Simulation summary

With DFT-r2SCAN, we obtain for Na3W4O13 (space group I4/mmm) a mean atomic volume of 12.1 Å^3/atom.